Simulation summary

Crystal; Symmetry; Theory; Remark; Result; lab value
KRhBi6; R-3; r2SCAN meta-GGA; -; "density 9.01 g/cm³; energy above competing phases 163 meV/atom; cohesive energy 2.56 eV/atom; states at Fermi level 0.65 per eV per atom"; -
Sm2Ti2O5S2; No. 139; DFT (PBE); 4f levels left out; computed least direct gap 0.84 eV; band gap 2.0 eV (approximate value)
Ca2Ag3Al14; No. 166; r2SCAN meta-GGA; -; energy of formation -0.08 eV per atom; -
LaCuSe2; No. 14; HSE06 hybrid DFT; -; computed band gap 1.69 eV; -
KTlI2; No. 187; r2SCAN meta-GGA; -; volume 55.0 Å³ per atom; -
NbV2O7; No. 166; r2SCAN meta-GGA; -; energy of formation -2.66 eV per atom; -
Co2MnS6; No. 58; DFT (PBE); -; "shear modulus 92 GPa; Young's modulus 225 GPa"; -
AlThNbO6; No. 8; HSE06 hybrid DFT; -; energy of formation -3.25 eV per atom; -
Ni7CuAs; No. 136; DFT (PBEsol); -; volume 10.8 Å³ per atom; -
Cs3Mn5O12; No. 1; r2SCAN+U; the magnetic order is undecided; net moment 0.30 μB per atom; -
Cs3(OH)3·2H2O; No. 6; HSE06 hybrid DFT; -; computed least direct gap 5.69 eV; -
CuAu; No. 74; DFT (PBE); -; energy of formation -0.05 eV per atom; CuAu (phase not stated): formation enthalpy -4.46 kcal/mol (298.15 K)
Cs2PdBr5; No. 123; HSEsol; -; net moment 0.00 μB per atom; -
NbMnNiBe3; No. 160; r2SCAN meta-GGA; -; net moment 0.33 μB per atom; -
Rh6Hg2B; No. 164; r2SCAN meta-GGA; -; volume 14.4 Å³ per atom; -
Na2Cu2ZnTe3; No. 186; r2SCAN meta-GGA; -; computed least direct gap 0.75 eV; -
K2Mo5O15; C2/m; r2SCAN+rVV10; -; bulk modulus 63 GPa; -
Rb2NaYbF6; No. 225; DFT (PBEsol); the magnetic order is undecided; "largest atomic moment 0.91 μB; magnetisation 0.07 T; size of the spin polarisation at Fermi level 100 %; lead of parallel spins over the best other order 2 meV per magnetic atom"; -
BaHg2Bi2; P4/nmm; r2SCAN meta-GGA; -; net moment 0.00 μB per atom; -
rhombohedral Gd2Fe17; R-3m; r2SCAN meta-GGA; -; "largest atomic moment 7.42 μB; magnetisation 1.28 T; size of the spin polarisation at Fermi level 48 %; lead of parallel spins over the best other order -59 meV per magnetic atom"; saturation magnetisation 1.02 T (Th2Zn17 type, 4.2 K)
Cs3Sb2Br9; No. 164; r2SCAN+rVV10; -; "density 4.40 g/cm³; energy above competing phases -34 meV/atom; cohesive energy 2.87 eV/atom"; -
K2Au2SnS4; No. 2; HSE06 hybrid DFT; -; computed least direct gap 2.91 eV; -
LiBaLaWO6; No. 146; r2SCAN meta-GGA; -; "density 7.19 g/cm³; energy above competing phases 26 meV/atom; cohesive energy 6.23 eV/atom"; -
Zr2Ir6B; No. 225; DFT (PBE); -; computed band gap 0.00 eV; -
LaB2O4Cl; No. 5; r2SCAN meta-GGA; -; "density 3.98 g/cm³; energy above competing phases -5 meV/atom; cohesive energy 6.58 eV/atom"; -
Cs2Ag2F9; No. 121; r2SCAN meta-GGA; -; "density 4.30 g/cm³; cohesive energy 2.89 eV/atom"; -
MnSnCl4; No. 43; r2SCAN+U+rVV10; -; "density 3.37 g/cm³; energy above competing phases 61 meV/atom"; -
Cs3InSn4; Pmn21; r2SCAN meta-GGA; -; energy of formation -0.31 eV per atom; -
Pb2PaO4I; No. 123; r2SCAN+rVV10; -; volume 18.7 Å³ per atom; -
dry ice (CO2); -; r2SCAN meta-GGA; -; "density 1.68 g/cm³; energy above competing phases -216 meV/atom; cohesive energy 5.80 eV/atom"; density 1.56 g/cm³ (cubic, 194 K)
CaLaAl2; P21/m; r2SCAN meta-GGA; -; volume 26.2 Å³ per atom; -
Hf9Re4Sn; P63/mmc; r2SCAN meta-GGA; -; computed band gap 0.00 eV; -